{"compound": "V3Mn4Si", "space_group": "R-3m", "method": "PBEsol", "near-Fermi-level density of states (DOS, window half-width ≈ 0.2 eV) [states/eV per atom]": 0.599, "near-E_F spin polarization [%]": -41.36, "maximum spin magnetic moment on a single atom [Bohr magnetons]": 0.522}
{"compound": "Pd4Si", "space_group": "P4/nmm", "system": "+3.6% shear strain between [100] and [001]", "method": "PET-MAD-S 1.6 (machine-learned potential)", "strain energy E_s [meV atom⁻¹]": 3.005, "shear stress τ [GPa]": 1.776}
{"compound": "NiAu6Al", "space_group": "P4/mmm", "method": "MACE-MPA-0 (machine-learned potential)", "bulk modulus [GPa]": 136}
{"compound": "Cd3Zn8", "space_group": "C2/m", "system": "constrained to the Au3Zn8 lattice", "method": "PBEsol", "mean nearest-neighbour (NN) spacing [Å]": 2.706, "Cd-site bond length averaged over the 12 nearest neighbours [Å]": 2.749}
{"compound": "Ti3Re8Al", "space_group": "P3m1", "method": "PBEsol", "remark": "doubtful: the average over energy may be far from the value at the Fermi level itself, and can even change the other way", "near-Fermi-level density of states (DOS, window half-width ≈ 0.4 eV) [states/eV per atom]": 0.814}
{"compound": "Mn2AlB2 MAB phase", "system": "uniaxial strain ε = +2% along [001]", "method": "PBEsol", "net magnetization [μ_B/atom]": 0.17}
{"compound": "Pt2CuAl4", "space_group": "I4/mmm", "method": "EAM (force field)", "volume per atom [Å³ per atom]": 14.9}
{"compound": "perovskite CsCaH3", "space_group": "Pm-3m", "method": "LAK", "harmonic average of the effective mass of holes over crystal directions [mₑ]": 0.958}